DFT results

Compound, System, Method, Remark, Surface stress along the cell's 5.04 Å edge (positive if tensile) [N/m], Surface stress perpendicular to the cell's 5.04 Å edge (positive if tensile) [N/m], Magnitude of the shear surface stress along the cell's 5.04 Å edge [N/m]
free-standing (100) slab of polar orthorhombic (Pca21) Hf₀.₅Zr₀.₅O₂ with 12 cation layers, "polar axis: c, ordering: alternate Hf and Zr planes, adsorbates: none", r2SCAN+rVV10, not checked against measurements, 1.24, 1.03, 5.62
"free-standing HfO₂ slab (parent phase: antipolar orthorhombic Pbca, orientation: (100), cation layers: 6)", "1 oxygen per 26 Å² of each face exchanged for 2 chlorine apiece, indices for lattice parameters 10.0, 5.2 and 5.0 Å", r2SCAN+rVV10, not checked against measurements, -4.41, -2.06, 1.84